{"compound": "Y2Pt3PdGa2", "space_group": "P3m1", "method": "AM05", "enthalpy of formation [eV atom⁻¹]": -1.00}